- Ti2WZr in P4/mmm: HSE06 computed Eg 0.0 eV